| Compound | Space group | Theory | Result |
|---|---|---|---|
| TmNiGa2 | Cmcm | r²SCAN | abs(C_Q) for Ga 25.1 MHz; frequency of the uppermost Ga NQR line 12.6 MHz |
| MgFeO3 | R-3 | r²SCAN+U | principal EFG component V_zz at the Mg site 0.70 ×10²¹ V/m²; Mg-site field-gradient asymmetry parameter 0.00; abs(C_Q) for Mg 3.37 MHz; frequency of the uppermost Mg NQR line 1.01 MHz; principal EFG component V_zz at the Fe site 3.14 ×10²¹ V/m²; Fe-site field-gradient asymmetry parameter 0.00 |
| Cr₃Mn₃O₈ | C2/m, no. 12 | r²SCAN+U | mean atoms-in-molecules (AIM) charge on Mn 1.61 e; mean atoms-in-molecules (AIM) charge on Cr 1.85 e; mean atoms-in-molecules (AIM) charge on O -1.30 e |
| NiSnS | P213 | r²SCAN | sulfur 3p band centre (filled states only, Fermi level at zero) -4.15 eV |